Computed values

1. bare ruthenium(0001), reaction Hf(NMe2)4 → Hf(NMe2)3* + NMe2* (Hf(NMe2)4 = tetrakis(dimethylamido)hafnium) at a full inhibitor layer of butanal (bound by butanal → C4H7O* + ½ H2; 3.8 per nm²), lateral cell area: 1.57 nm²: r2SCAN+rVV10 (remark: not checked against measurements; the inhibitors move aside, over an unknown barrier) apparent activation energy relative to the separated reactants 1.63 eV, ΔE‡ (from the adsorbed state) 2.39 eV, inhibitor-induced shift in transition-state energy (inhibited minus uninhibited surface, each at its best site) 4.82 eV, final-state energy with products adsorbed, relative to reactants at infinite separation 1.01 eV